Computed values

r2SCAN+rVV10 predicts that NbFeB (P-62m) has a total magnetic moment per atom of 0.12 Bohr magnetons per atom.